Simulation summary

Within HSE06 ΔSCF on r2SCAN+rVV10 geometries, a surface Hf atom (bonded to 6 O, and to O of the adsorbate; 1.9 Å below the adsorbate-free surface's top heavy atom; one of 2 alike) beside the adsorbed product of the step Fe(CO)5 → Fe(CO)4* + CO on hydroxylated monoclinic HfO2(-111), with 2.3 terminal OH and 2.3 bridging OH per nm² (coverage 0.76 per nm²) (remark: its lab check passed, but had no case like this; its calibration, in a metal, may not carry over; the product may have lower forms; less sure, as electrons probably drifted into a level that the hole pulls down; less sure for a transition metal in a compound) is found to have a core-level Hf 4f7/2 binding energy (from the vacuum level of the adsorbate-free surface, calibrated to one measured line) of 21.53 eV.